Task: estimate the LDA result for anatase TiO2 co-doped with 4 Al and 4 Ta on Ti sites per 8 formula units (most stable of the configurations tested, unstressed P2/c structure, axes as in ideal anatase with a ≤ b, single-domain constant-strain values at 0 K) (remark: the same calculation in r2SCAN+rVV10 missed its lab check).
Answer: lowest principal static permittivity 12.0, middle principal static permittivity 12.9 and highest principal static permittivity 14.4

Q: What does PBEsol ΔSCF on r2SCAN+rVV10 geometries give for an F atom (in F3Sn; bonded to Sn; accepting an H bond from O; one of 3 alike) of reacted SnF4 (split into F3HOSn (with OH from the slab, on O) and F (on Al)) on hydroxylated α-Al2O3(0001), with 15.3 bridging OH per nm² (coverage 0.73 per nm²) (remark: its lab check passed, but had no case like this; other products may be lower)?
A: The core-level F 1s binding energy (from the vacuum level of the adsorbate-free surface, calibrated to one measured line) is 689.34 eV.

Q: What does DD-PBE0 on HSE06 geometries give for the Cl_C-V_C associate in 4H-SiC (4H polytype, charge +2, spin 1/2, on the quasi-cubic site of C and the quasi-cubic site of C, about C1 symmetry, nucleus: Si with 4 C at 1.88 to 1.89 Å, 6.25 Å from the atom with the most spin)?
A: The net spin on the atom (in its Voronoi cell) is 0.014 electrons.

Task: estimate the RPBE result for the antiphase boundary on (1 0 0) with displacement vector 1/3[0 0 1] in C11b WSi2 (remark: not checked against measurements).
Answer: antiphase boundary energy 2.092 J/m²